| Crystal | Space group | System | Theory | Remark | Result |
|---|---|---|---|---|---|
| 4H-SiC | P63mc | Nb on C's site, 4H polytype, quasi-cubic (k) C site, charge +1, Nb relaxed off the site, no free-carrier scattering, 1e20 defects/cm³ | r2SCAN + T-matrix and Boltzmann transport | this method missed its lab check on dopants that give free carriers | mean inverse phonon lifetime at 2 THz from the defect mass difference alone 0.72 ns⁻¹; mean inverse phonon lifetime at 3 THz from the defect mass difference alone 5.0 ns⁻¹; mean inverse phonon lifetime at 4 THz from the defect mass difference alone 28 ns⁻¹; mean inverse phonon lifetime at 6 THz from the defect mass difference alone 360 ns⁻¹; mean inverse phonon lifetime at 8 THz from the defect mass difference alone 96 ns⁻¹; mean inverse phonon lifetime at 12 THz from the defect mass difference alone 71 ns⁻¹ |
| [Al(H2O)6]³⁺(aq) + CH3O3S⁻(aq) ⇌ [Al(CH3O3S)(H2O)5]²⁺(aq) + H2O | - | ligand, in any protonation state: methanesulfonate | ωB97M-V/SMD//B3LYP-D4 with 12 explicit outer waters | this method missed its lab check; the method's mean absolute error on like measurements is 1.8 log units | log10 of the stability constant at 25 °C 1.0; standard Gibbs free energy change for the reaction at 25 °C -6.0 kJ/mol |
| gas-phase dissociative electron attachment e⁻ + TiF2(NMe2)2 → TiF(NMe2)2 + F⁻ | - | - | r2SCAN-D4//ωB97X-D3(BJ) | not checked against measurements | 0 K thermochemical limit for the reaction 3.00 eV |
| originally adsorbate-free Si(100) with buckled dimer rows in p(2×2) order, with 10.2 Cl nm⁻² added by adsorption | - | surface area of 1.18 nm² per cell | HSE06//r2SCAN+rVV10 | a rebuilt layer, which a real surface needn't reach; r2SCAN+rVV10 missed its lab check on level shifts | highest occupied state of the slab relative to the vacuum level -6.69 eV; conduction band minimum of the slab relative to vacuum -4.64 eV |
| the gas-phase reaction In(NEtMe)3 + HF → InF(NEtMe)2 + HNEtMe | - | - | CCSD(T)//PBE0-D3(BJ) | not checked against measurements | 298 K reaction enthalpy -61.8 kJ/mol |
| gas-phase ion-pair dissociation e⁻ + NiHCl → NiH⁺ + Cl⁻ + e⁻ | - | - | B2GP-PLYP-D3(BJ)//ωB97X-D3(BJ) | not checked against measurements | 0 K thermochemical limit for the reaction 8.40 eV |
| (Be, Si)-codoped w-AlN with Be on 25% and Si on 25% of cation sites | - | 0 GPa, Al24Be12Si12N48 quasirandom supercell, single configuration | GGA-PBEsol | the same calculation in r2SCAN+rVV10 missed its lab check | ε_∞ perpendicular to c 4.67; ion-clamped dielectric constant parallel to c 4.88 |
| non-crystalline Si3N4 with 4.3 surface NH2 and 4.3 surface NH per square nanometer | - | reaction Ru(tmm)(CO)3 → Ru(tmm)(CO)2* + CO (Ru(tmm)(CO)3 = tricarbonyl(trimethylenemethane)ruthenium) at a full inhibitor layer of pivalic acid (bound by tBuCOOH + NH2* → C5H9O2* + NH3; 3.4 per nm²), less one molecule per cell,, A = 1.16 nm², P = 10 Pa | transition-state theory on rev-vdW-DF2//r2SCAN+rVV10 | not checked against measurements; an unconfirmed saddle; its edge-sharing tetrahedra may be unusually reactive; one patch of a glass that a learned potential made; the slab has a lower form; with estimated vibrations | log10 of the rate constant from the adsorbed state in s⁻¹ at 250 °C -14.3 |